Simulation summary

Compound	Theory	Remark	Result
tetragonal NbP(001)/tetragonal AgLaOS(001) interface	r2SCAN+rVV10	-	shortest interatomic distance across the interface 2.45 Å
AlAs0.625Sb0.375/CdS0.125Se0.875 on GaAs0.3125Sb0.6875(110)	HSE06+SOC	this method failed a lab check: barrier for electrons	conduction band lineup (CdS0.125Se0.875 measured from AlAs0.625Sb0.375) -1.033 eV